Simulation summary

half-Heusler TiPtSn by r2SCAN+rVV10 => cohesion energy 5.77 eV atom⁻¹
LaRu4Sb12 in Im-3 by DFT (r2SCAN) => cohesion energy 3.91 eV atom⁻¹
Ca3WO6 in P21/c by DFT (r2SCAN) => cohesion energy 6.18 eV atom⁻¹
Cs$_{3}$Sb$_{2}$I$_{9}$ in P-3m1, trigonal by DFT (r2SCAN) => cohesion energy 2.36 eV atom⁻¹
columbite CoNb$_{2}$O$_{6}$ by DFT (r2SCAN) => cohesion energy 6.39 eV atom⁻¹
orthorhombic KCN in Pmmn, orthorhombic, on the r2SCAN structure by diffusion Monte Carlo => cohesion energy 4.87 eV atom⁻¹
β-NiAl by DFT (r2SCAN) => cohesion energy 4.79 eV atom⁻¹
LiCaAlF$_{6}$ in P-31c, trigonal by r2SCAN+rVV10 => cohesion energy 5.33 eV atom⁻¹
RbOs2O6 in Fd-3m by DFT (r2SCAN) => cohesion energy 5.12 eV atom⁻¹
Ruddlesden-Popper Sr2TiO4 in I4/mmm by DFT (r2SCAN) => cohesion energy 6.15 eV atom⁻¹
pyrochlore KOs$_{2}$O$_{6}$ by DFT (r2SCAN) => cohesion energy 5.08 eV atom⁻¹
Ta4AlC3 in P63/mmc by DFT (r2SCAN) => cohesion energy 7.94 eV atom⁻¹
ZrO$_{2}$ in P4$_{2}$/nmc, tetragonal by r2SCAN+rVV10 => cohesion energy 7.67 eV atom⁻¹; vs measured: ZrO2 (monoclinic, P21/c): cohesive energy 7.562 eV per atom (0 K)
rutile-type NiF$_{2}$ by DFT (r2SCAN) => cohesion energy 4.39 eV atom⁻¹; vs measured: cohesive energy 4.26 eV per atom (heats of formation)
lillianite Pb$_{3}$Bi$_{2}$S$_{6}$ by DFT (r2SCAN) => cohesion energy 3.33 eV atom⁻¹
Sr(OH)$_{2}$ in Pnma, orthorhombic, on the r2SCAN structure by AFQMC => cohesion energy 4.36 eV atom⁻¹
weissbergite (TlSbS$_{2}$) by DFT (r2SCAN) => cohesion energy 3.05 eV atom⁻¹
cubic Laves phase TaCo$_{2}$ by r2SCAN+rVV10 => cohesion energy 6.22 eV atom⁻¹
CrAs in Pnma by DFT (r2SCAN) => cohesion energy 3.57 eV atom⁻¹
ZnCo2O4 in Fd-3m by r2SCAN+rVV10 => cohesion energy 4.84 eV atom⁻¹
Ir$_{2}$S$_{3}$ in Pbcn, orthorhombic by r2SCAN+rVV10 => cohesion energy 5.40 eV atom⁻¹; vs measured: cohesive energy 5.06 eV per atom
sphalerite (ZnS) by r2SCAN+rVV10 => cohesion energy 3.35 eV atom⁻¹; vs measured: cohesive energy 3.17 eV per atom (β, 298 K)
BaAg2SnS4 in I222 by DFT (r2SCAN) => cohesion energy 3.79 eV atom⁻¹
cubic GaV$_{4}$S$_{8}$ by DFT (r2SCAN) => cohesion energy 4.59 eV atom⁻¹